{"compound": "polar orthorhombic HfO2 (space group 29) with cation-site Eu at 12.5% and compensating O vacancies on 3.12% of the O sublattice", "system": "no applied stress, random alloy modelled by one Hf28Eu4O62 SQS, single-domain, axis convention: 1 the longest axis, 3 parallel to P on the fluorite-referenced branch", "method": "r2SCAN+rVV10", "remark": "not checked against measurements", "piezoelectric constant e33 [C/m²]": -0.86, "piezoelectric constant e31 [C/m²]": -0.29, "piezoelectric constant e32 [C/m²]": -1.11, "piezoelectric constant e15 [C/m²]": 0.22, "piezoelectric constant e24 [C/m²]": 0.65}
{"compound": "zinc- and niobium-codoped wurtzite GaN, with 33.3% and 16.7% of cation sites occupied, respectively", "system": "unstressed single-domain crystal, disorder represented by a single Ga24Zn16Nb8N48 quasirandom cell", "method": "HSE", "remark": "not checked against measurements", "piezoelectric constant e33 [C/m²]": 1.19, "piezoelectric constant e31 [C/m²]": -0.35, "piezoelectric constant e15 [C/m²]": -0.13, "piezoelectric constant e31,f of a clamped film [C/m²]": -0.82}
{"compound": "Sn-doped polar orthorhombic (Pca2_1) ZrO2 with Sn on 3.12% of the cation sites and uncompensated vacancies on 1.56% of the O sites", "system": "no applied stress, random alloy modelled by one Zr31SnO63 SQS, single-domain, axis convention: 1 the longest axis, 3 parallel to P on the fluorite-referenced branch", "method": "r²SCAN", "remark": "not checked against measurements", "piezoelectric constant e33 [C/m²]": -1.29, "piezoelectric constant e31 [C/m²]": -1.96, "piezoelectric constant e32 [C/m²]": -1.99, "piezoelectric constant e15 [C/m²]": -0.34, "piezoelectric constant e24 [C/m²]": 0.73}
{"compound": "polar orthorhombic (Pca21) ZrO2 with Ba on 3.12% of the cation sites and compensating vacancies on 1.56% of the O sites", "system": "stress-free, one quasi-random Zr31BaO63 cell, single domain, axis 1 the long one and 3 along the polarization as counted from fluorite", "method": "r2SCAN+rVV10", "remark": "not checked against measurements", "piezoelectric constant e33 [C/m²]": -1.62, "piezoelectric constant e31 [C/m²]": -1.64, "piezoelectric constant e32 [C/m²]": -2.06, "piezoelectric constant e15 [C/m²]": -0.26, "piezoelectric constant e24 [C/m²]": 0.64}
{"compound": "zinc- and silicon-codoped wurtzite Al0.67Sc0.33N, with 8.33% and 8.33% of cation sites occupied, respectively", "system": "unstressed single-domain crystal, disorder represented by a single Al24Sc16Si4Zn4N48 quasirandom cell", "method": "r2SCAN+rVV10", "remark": "not checked against measurements", "piezoelectric constant e33 [C/m²]": 2.51, "piezoelectric constant e31 [C/m²]": -0.71, "piezoelectric constant e15 [C/m²]": -0.28, "piezoelectric constant e31,f of a clamped film [C/m²]": -2.31}
{"compound": "polar orthorhombic ZrO2 (space group 29) with cation-site Be at 3.12% and compensating O vacancies on 1.56% of the O sublattice", "system": "(111) film, 0% biaxial strain, Zr31BeO63 SQS cell, single domain, axis 1 = long axis, axis 3 ∥ P (fluorite reference)", "method": "GGA-PBEsol", "remark": "not checked against measurements; functionals disagree widely", "piezoelectric constant e33 [C/m²]": -2.92}
{"compound": "lithium- and aluminum-codoped wurtzite ZnO, with 4.17% and 4.17% of cation sites occupied, respectively", "system": "unstressed single-domain crystal, disorder represented by a single Zn44Li2Al2O48 quasirandom cell", "method": "r²SCAN", "remark": "not checked against measurements", "piezoelectric constant e33 [C/m²]": 1.24, "piezoelectric constant e31 [C/m²]": -0.63, "piezoelectric constant e15 [C/m²]": -0.48, "piezoelectric constant e31,f of a clamped film [C/m²]": -1.24}
{"compound": "polar orthorhombic (Pca21) ZrO2 with Al on 9.38% of the cation sites and V on 9.38% of the cation sites", "system": "stress-free, one quasi-random Zr26Al3V3O64 cell, single domain, axis 1 the long one and 3 along the polarization as counted from fluorite", "method": "r2SCAN+rVV10", "remark": "not checked against measurements; the polar phase is strongly distorted; functionals disagree widely", "piezoelectric constant e33 [C/m²]": -1.01}